{"formula": "clean m-ZrO2(001)", "case": "surface Zr atom (bonded to 4 O, and to 2 O of the adsorbate; 0.8 Å below the adsorbate-free surface's top heavy atom) beside reacted acetylacetone (enol) (split into C5H7O2 (on Zr) and H (on O)), coverage 0.93 per nm²", "xc": "r2SCAN ΔSCF on r2SCAN+rVV10 geometries", "remark": "its lab check passed, but had no case like this; the surface is metastable, as it has a lower form; other products may be lower; less sure for a transition metal in a compound", "ΔEB(Zr 3d5/2) relative to the substrate line [eV]": -0.03, "initial-state component of the Zr 3d5/2 binding energy shift with respect to the substrate line [eV]": -0.22, "final-state term of ΔEB(Zr 3d5/2) relative to the substrate peak [eV]": 0.19}